* HfP2Se6 (Fdd2): r²SCAN+rVV10 hole mass (along c) 1.0 m_e, hole mass (along a) 3.3 m_e, hole mass (along b) 3.3 m_e
* ScHfGa3 (Cmcm): r2SCAN quadrupole coupling size (Hf) 1104 MHz, highest NQR line (Hf) 233 MHz